r2SCAN+U gives rhombohedral Li₄Mo₃O₈ (R3m) a magnetic moment per atom of 0.00 μ_B/atom.